Computed values

formula & symmetry & system & functional & result \\
\hline
Mg3RhPd2Ga3 & P-62m & In substituting for Mg, 1 in 9 & r2SCAN meta-GGA & a-axis length 7.335 Å; length of lattice vector c 3.117 Å; ⟨dNN⟩ (dopant site, 13-fold coordination) 2.933 Å; ΔV/V (per-atom volumes) 0.643 % \\
InGa3TeSe3 & P3m1 & Cl substituting for Se (site 2 of 3), 1 in 12 & r2SCAN+D3(BJ) & a-axis length 3.922 Å; length of lattice vector c 16.55 Å; ⟨dNN⟩ (dopant site, 3-fold coordination) 2.628 Å; ΔV/V (per-atom volumes) 0.495 % \\
monoclinic Co19PdB8P4 & C2/m & - & r2SCAN meta-GGA & a-axis length 7.695 Å; b-axis length 9.999 Å; length of lattice vector c 7.717 Å \\
monoclinic Sc2PdZn6 & C2/m & - & r2SCAN meta-GGA & a-axis length 9.012 Å; b-axis length 5.623 Å; length of lattice vector c 5.793 Å; volumetric mass density 6.696 g/cm^3; mean distance to the closest neighbouring atom 2.569 Å; lattice angle β of the conventional cell 95.97 ° \\